PBEsol+D3 gives a neutral arsenic-site vacancy (site 3 of 5) in Ga3Al2As5 [R3m, no. 160] (40-atom simulation cell, with respect to the elemental phases) (remark: doubtful: it includes the strain energy of another functional's geometry) a formation enthalpy of 3.37 eV.

LDA gives neutral antisite indium on the aluminum sublattice (site 1 of 2) in InAl2GaS6 [R3, no. 146] (30-atom simulation cell, with respect to the elemental phases) a formation enthalpy of 1.48 eV.

PBEsol gives a neutral zirconium-site vacancy in cubic ZrN (32-site supercell, μ_Zr at the Zr-rich limit) a formation enthalpy of 3.63 eV.

r2SCAN predicts that a neutral zirconium-site vacancy (8-fold site) in Zr5Bi3As [P6_3/mcm, no. 193] (36-atom simulation cell, with respect to the elemental phases) (remark: doubtful: it includes the strain energy of another functional's geometry) has a formation enthalpy of 0.69 eV.

LDA predicts that a neutral sulfur-site vacancy (site 1 of 2) in MnPS3 [C2/m, no. 12] (30-atom simulation cell, with respect to the elemental phases) (remark: doubtful: it includes the strain energy of another functional's geometry) has a formation enthalpy of 1.44 eV.

PBEsol predicts that a neutral calcium-site vacancy in CaCu5 [P6/mmm, no. 191] (36-site supercell, μ_Cu at the Cu-rich limit) has a formation enthalpy of 2.09 eV.

rev-vdW-DF2 predicts that a neutral sulfur-site vacancy (site 3 of 4) in HfSnS4 [P3m1, no. 156] (24-atom simulation cell, with respect to the elemental phases) has a formation enthalpy of 4.26 eV.

PET-OMAD-S (machine-learned potential) predicts that a neutral Ca vacancy in CaCuO2 [P4/mmm] (32-atom cell, from the pure elements) has a formation enthalpy of 6.91 eV.

MACE-MPA-0 (machine-learned potential) predicts that a neutral chlorine-site vacancy (next to 3 Ag and 1 Li) in LiAgCl2 [P3m1, no. 156] (36-atom simulation cell, with respect to the elemental phases) has a formation enthalpy of 2.20 eV.

SevenNet-0 (machine-learned potential) gives a neutral hafnium-site vacancy (site 1 of 2) in Hf3ZrO8 [I-42m, no. 121] (24-atom simulation cell, with respect to the elemental phases) a formation enthalpy of 15.56 eV.

r2SCAN predicts that a neutral hydrogen interstitial in GaAlSb2 [C2/m, no. 12] (32-atom simulation cell, with respect to the elemental phases) has a formation enthalpy of 0.64 eV.

PET-OMAD-S (machine-learned potential) predicts that a neutral gallium-site vacancy (site 1 of 6) in Ga6N3P2As [P1, no. 1] (24-atom simulation cell, with respect to the elemental phases) has a formation enthalpy of 1.73 eV.

r2SCAN gives a neutral nitrogen interstitial in AlB2N3 [Cmc2_1, no. 36] (48-atom simulation cell, with respect to the elemental phases) (remark: doubtful: it includes the strain energy of another functional's geometry) a formation enthalpy of 4.05 eV.

PET-OMat-S (machine-learned potential) gives a neutral tellurium interstitial in HfPtSe2Te2 [P3m1, no. 156] (24-atom simulation cell, with respect to the elemental phases) (remark: doubtful: it includes the strain energy of another functional's geometry) a formation enthalpy of 2.18 eV.

PBE+D4 gives neutral antisite selenium on the bismuth sublattice (site 3 of 3) in nevskite (BiSe) (36-site supercell, μ_Bi at the Bi-rich limit) (remark: doubtful: it includes the strain energy of another functional's geometry) a formation enthalpy of 2.44 eV.

rev-vdW-DF2 predicts that a neutral fluorine interstitial in trigonal Te [P3_221, no. 154] (27-atom simulation cell, with respect to the elemental phases) (remark: doubtful: the k-mesh, or the interpolation on it, may be too coarse) has a formation enthalpy of -1.65 eV.

PBE predicts that a neutral Ga-on-As antisite in Ga2NAs [P3m1] (36-atom cell, from the pure elements) (remark: doubtful: it includes the strain energy of another functional's geometry) has a formation enthalpy of 0.69 eV.

optB88-vdW predicts that a neutral selenium-site vacancy (next to 3 Ge and 3 Sb) in GeSb2Se2Te2 [R3m, no. 160] (28-atom simulation cell, with respect to the elemental phases) (remark: doubtful: it includes the strain energy of another functional's geometry) has a formation enthalpy of 1.64 eV.

PBE predicts that neutral antisite lead on the silicon sublattice (site 1 of 2) in PbSiC2 [P3m1, no. 156] (32-atom simulation cell, with respect to the elemental phases) (remark: doubtful: it includes the strain energy of another functional's geometry) has a formation enthalpy of 3.16 eV.

PBE predicts that a neutral O interstitial in Al3PAsSb [Cm] (36-atom cell, from the pure elements) (remark: doubtful: it includes the strain energy of another functional's geometry) has a formation enthalpy of -2.07 eV.

LDA gives a neutral aluminum-site vacancy in wurtzite AlAs [P6_3mc, no. 186] (36-site supercell, μ_As at the As-rich limit) (remark: doubtful: it includes the strain energy of another functional's geometry) a formation enthalpy of 3.31 eV.

PET-MAD-S 1.6 (machine-learned potential) gives a neutral W vacancy (site 2 of 3) in WSiC2 [P3m1] (48-atom cell, from the pure elements) a formation enthalpy of 2.67 eV.

PBE gives a neutral tellurium-site vacancy (next to 3 Bi and 3 Ge) in a sheet of GeBiSbTe4 (28-atom simulation cell, with respect to the elemental phases) a formation enthalpy of 1.86 eV.

SevenNet-0+D3(BJ) (machine-learned potential) predicts that a neutral oxygen interstitial in Al5P2As3 [R3m, no. 160] (40-atom simulation cell, with respect to the elemental phases) has a formation enthalpy of -1.27 eV.

PBEsol gives a neutral nitrogen-site vacancy (next to 2 Mo, 3 Ta and 1 W) in TaWMoN3 [Pmn2_1, no. 31] (24-atom simulation cell, with respect to the elemental phases) a formation enthalpy of 2.08 eV.

PET-OMat-S+D3(BJ) (machine-learned potential) gives a neutral tungsten-site vacancy in 2H-WSe2 (24-site supercell, μ_Se at the Se-rich limit) a formation enthalpy of 2.74 eV.

PBEsol predicts that a neutral Se interstitial in antifluorite K2Se [Fm-3m] (24-atom cell, Se-rich) (remark: doubtful: it includes the strain energy of another functional's geometry) has a formation enthalpy of 0.69 eV.

PBE predicts that a neutral arsenic-site vacancy (site 2 of 2) in Al4PAs2Sb [Pm, no. 6] (32-atom simulation cell, with respect to the elemental phases) has a formation enthalpy of 3.11 eV.

PBEsol gives a neutral titanium-site vacancy in Ba4Ti2PtO10 [Cmce, no. 64] (34-atom simulation cell, with respect to the elemental phases) a formation enthalpy of 12.81 eV.

PBE gives a neutral copper-site vacancy (site 2 of 2) in Cu2O [Cmme, no. 67] (24-atom supercell at +2.4% equibiaxial strain parallel to (110), O-rich growth conditions) a formation enthalpy of -0.13 eV.

r2SCAN predicts that a neutral phosphorus-site vacancy (site 4 of 4) in Hf3Si3P8 [C2, no. 5] (28-atom simulation cell, with respect to the elemental phases) has a formation enthalpy of 1.26 eV.

r2SCAN+D3(BJ)-ATM gives a neutral selenium-site vacancy (site 2 of 4) in In2SeS [P1, no. 1] (32-atom simulation cell, with respect to the elemental phases) (remark: doubtful: it includes the strain energy of another functional's geometry) a formation enthalpy of 2.51 eV.